- amorphous InGaZnO4 of low density (4.75 g/cm³), Ga atom (neighbours O at 1.83, 1.85 and 1.85 Å; H at 1.71 Å; nearest metal In at 2.95 Å; 1.71 Å from the defect) at an O vacancy holding one H (charge +1; as H on metal; the missing O was bonded to 2 In, 1 Ga and 1 Zn; nearest metals Ga at 2.0 Å, In at 2.0 Å, In at 2.5 Å, Zn at 2.8 Å and Zn at 3.5 Å): LAK ΔSCF on r2SCAN geometries (remark: not checked against measurements; a learned potential made the glass; without the cell's charged background, about 0.2 eV higher per unit of positive charge) core-level Ga 2p binding-energy shift (relative to its element's mean in the defect-free film) 0.53 eV